Within r2SCAN on HSE06 geometries, Ag_Zr in monoclinic zirconium(IV) oxide (space group P2_1/c) (charge +2, spin 1/2, about C1 symmetry, nucleus: O with 4 Zr at 2.16 to 2.28 Å, 2.54 Å from the atom with the most spin) (remark: a lower, rearranged state exists) is found to have a C_Q(¹⁷O) of -0.60 MHz and a net unpaired spin inside the atomic Voronoi polyhedron of 0.033 electrons.
Within r2SCAN on HSE06 geometries, a Bi dopant on an Al site in α-Al2O3 (charge +1, spin 1/2, about C3 symmetry, nucleus: O with 3 Al at 1.84 to 1.98 Å and 1 Bi at 2.08 Å, 2.08 Å from the atom with the most spin, mean of 3 alike) (remark: the sign means little, as η is near 1) is found to have a C_Q(¹⁷O) of 2.60 MHz.
Rh_i in baddeleyite-type hafnium(IV) oxide (charge 0, spin 1/2, about C1 symmetry, nucleus: O with 3 Hf at 2.09 to 2.15 Å and 1 Rh at 2.17 Å, 2.17 Å from the atom with the most spin) was studied in r2SCAN on HSE06 geometries (remark: this charge is never the stable one), where its C_Q(¹⁷O) equals -2.50 MHz and its net unpaired spin inside the atomic Voronoi polyhedron equals 0.057 electrons.